DFT results

[transition-state theory with Eckart tunneling on PBE0-D3(BJ)//ωB97X-D3(BJ)] homogeneous gas-phase protolytic reaction between Mo(NH₂)Cl₄ and NH₃ producing Mo(NH₂)₂Cl₃ and HCl (remark: the same calculation in ωB97M-V missed its lab check on rates): log10 of the high-pressure-limit rate constant (cm³ molecule⁻¹ s⁻¹) at 100 °C = -17.5, log10 of the high-pressure-limit rate constant (cm³ molecule⁻¹ s⁻¹) at 200 °C = -16.7, log10 of the high-pressure-limit rate constant (cm³ molecule⁻¹ s⁻¹) at 300 °C = -16.1, log10 of the high-pressure-limit rate constant (cm³ molecule⁻¹ s⁻¹) at 400 °C = -15.7
[optB88-vdW//rev-vdW-DF2] decomposition of surface-bound HCOOH to surface-bound HCOO and hydrogen adatom on Rh(100) (remark: the same calculation in rev-vdW-DF2 missed its lab check): activation barrier relative to the adsorbed reactant = 0.41 eV, energy of the activated complex relative to the reactant in the gas phase = -0.42 eV
[HSE] corundum (Al₂O₃), nearest-neighbor Cuᵢ–Ca_{Al} pair, charge -1, spin 1/2, about C3 symmetry, nucleus: O with 4 Al at 1.83 to 2.02 Å, 4.82 Å from the atom with the most spin, mean of 3 alike (remark: this charge is never the stable one): smallest-magnitude principal value of the ¹⁷O hyperfine tensor = -5.42 MHz, principal component of A(¹⁷O) with the second-largest magnitude = -5.48 MHz, largest-magnitude principal value of the ¹⁷O hyperfine tensor = -6.34 MHz, core spin-polarisation contribution to A_iso(¹⁷O) = 0.01 MHz
[GGA-PBEsol] (101) surface of α-cristobalite SiO₂ with 4.9 Q³ silanols/nm², band of the rock of CH3 bonded to O (2 modes per cell) at the reacting site after the step O-H* + SiMe3(OMe) → O-SiMe2(OMe)* + CH4, 1.6 nm² cell (remark: such values missed their lab check in r2SCAN+rVV10; the product may have lower forms): intensity-weighted harmonic frequency ΣI_iω_i/ΣI_i = 1147 cm-1
[B2GP-PLYP-D3(BJ)//ωB97X-D3(BJ)] gas-phase dissociation V(SiMe3)Cl3 → V(SiMe3)Cl2 + Cl (remark: not checked against measurements; spin-contaminated): energy required to break the bond at T = 0 K = 3.62 eV
[r²SCAN on HSE06 geometries] rutile O₂Sn, Cd_{Sn} center, charge -1, spin 1/2, about C2h symmetry, nucleus: Sn with 6 O at 2.01 to 2.08 Å, 3.63 Å from the atom with the most spin, mean of 4 alike: site spin magnetisation (Voronoi-cell integration) = 0.000 electrons
[harmonic transition-state theory on optB88-vdW//rev-vdW-DF2] reaction Al(C₂H₅)(CH₃)* → Al(C₂H₅)* + CH₃* on Al-terminated D0₂₃-ZrAl₃(110) (remark: the same calculation in rev-vdW-DF2 missed its lab check on barriers): log10 of the forward rate constant in s⁻¹ at 200 °C = 11.9, log10 of the forward rate constant in s⁻¹ at 300 °C = 11.9, log10 of the forward rate constant in s⁻¹ at 400 °C = 11.9, log10 k_b (s⁻¹ per site, unit coverages) at 300 °C = 10.6
[r²SCAN+rVV10//rev-vdW-DF2] the reaction AlH* → Al* + H* on Al/Cu-terminated η2-CuAl(001) (axes b < c < a) (remark: this method puts whole depositions too far uphill): reaction energy at infinite separation of the adsorbed species = 0.30 eV
[r²SCAN] a-InGaZnO (In:Ga:Zn = 1:4:1), In atom (bonded to 4 O; 2.88 Å from the defect) at an O vacancy holding two H (charge +2; as one H on metal and a hydroxyl; the missing O was bonded to 3 Ga; nearest metals Ga at 1.5 Å, Zn at 2.9 Å, Ga at 3.0 Å, Ga at 3.0 Å and Ga at 3.0 Å) (remark: not checked against measurements; a learned potential made the glass; includes a lasting rearrangement of the glass; without the cell's charged background, about 0.2 eV higher per unit of positive charge; with the core hole its sign may differ): initial-state In 1s core-level shift (CLS) from the mean In binding energy in the defect-free film = 0.30 eV, initial-state ΔBE(In 1s) vs. the same atom without the defect = -0.08 eV
[PBEsol + Landauer transport] S substituting for Cu at the Σ5 (310)[001] symmetric tilt grain boundary in θ-CuAl2, 2.2 solute atoms per nm² (remark: the same calculation in r2SCAN missed its lab check on pure metals' clean boundaries; may include another fault beside the boundary; the solute changed the boundary's structure; may not be converged): excess specific resistance relative to the clean boundary = 0.327 fΩ m², resistance-area product = 0.774 fΩ m², mean probability of electron backscattering at the interface = 42.5 %, Landauer–Büttiker conductance per unit area = 0.5494 ×10¹⁵ S/m²
[HSE] diamond (C), nearest-neighbor Be_{C}–As_{C} pair, charge 0, spin 1/2, about C3v symmetry, nucleus: As with 3 C at 1.80 Å and 1 Be at 1.89 Å, part of the defect and with the most spin (remark: the isotropic part lacks core polarization; in a test radical the isotropic part was over 25% off the all-electron value): isotropic hyperfine coupling to arsenic-75 = 1587 MHz, axial component T of the As-75 hyperfine tensor (A∥ = a_iso + 2T) = 125 MHz
[PBEsol (partly with r²SCAN force constants) + T-matrix and Boltzmann transport] GaInO₄Zn (R3m), Si_{O} center, ordered model, (1 Zn + 3 In)-coordinated O site, charge +4, Si relaxed off the site, like an interstitial beside a vacancy, no free-carrier scattering, 1e20 defects/cm³ (remark: the same calculation in r2SCAN missed its lab check on dopants that give free carriers; the defect's scattering is probably a little low; the real, disordered material conducts heat much less well; rough, as an atom is too loosely held to be harmonic): mean inverse phonon lifetime at 0.5 THz from defect-induced force-constant changes alone = 0.67 ns⁻¹, mean inverse phonon lifetime at 1 THz from defect-induced force-constant changes alone = 99 ns⁻¹, mean inverse phonon lifetime at 1.5 THz from defect-induced force-constant changes alone = 110 ns⁻¹, mean inverse phonon lifetime at 2 THz from defect-induced force-constant changes alone = 260 ns⁻¹, mean inverse phonon lifetime at 3 THz from defect-induced force-constant changes alone = 140 ns⁻¹, mean inverse phonon lifetime at 4 THz from defect-induced force-constant changes alone = 160 ns⁻¹
[rev-vdW-DF2] reaction NiCp(NO)* → Ni(Cp)* + NO* on Ni-terminated δ-Ni2Si(100) (axes b < a < c) precovered with 4.8 I per nm², 1.05 nm² cell (remark: this method missed its lab check on clean surfaces' barriers; no saddle was found on the path): proposed-path barrier height above the adsorbed initial state = 0.28 eV, maximum energy along the proposed reaction path, relative to the gas-phase reactant = -1.15 eV
[PBEsol on HSE06 geometries] monoclinic O₂Zr (P2₁/c), nearest-neighbor Y_{Zr}–C_{O} pair, charge +2, spin 1/2, on the O site with 3 Zr at a mean 2.09 Å, about C1 symmetry, nucleus: Zr with 6 O at 2.04 to 2.32 Å and 1 C at 2.54 Å, 2.54 Å from the atom with the most spin (remark: the isotropic part is numerically unsure by about 3 MHz; the isotropic part lacks core polarization): ⁹¹Zr isotropic hyperfine coupling constant = -38.6 MHz
[r²SCAN+rVV10//rev-vdW-DF2] the reaction (CH3)2NNH2* → CH3N(CH2)NH2* + H* on Mo(110) precovered with 10.7 O per nm², 1.12 nm² cell (remark: the same calculation in rev-vdW-DF2 missed its lab check on clean surfaces' barriers; the layer has a lower arrangement that the search missed; the barrier may be too high, as the path starts above the reactants' lowest state; the layer rearranges into a higher form than its reference, and a lower one may exist; any barrier to entering the layer is left out): energy of the activated complex relative to the reactant in the gas phase = -0.51 eV
[B3LYP-D4/C-PCM] second transition structure in the aqueous cleavage of the silicon-silicon bond of Si(SiH₃)F₂-SiH₃ (a cluster model of silicon) by F⁻, 2 further explicit waters, etchant at 1 mol/L, associative path; at this point: Si-O forms and Si-Si breaks: r(Si–Si_leaving) = 3.573 Å, abs(ν_imag) = 41 cm-1, bond-forming Si–O distance = 2.823 Å, angle between the forming bond and the leaving-group bond = 99 deg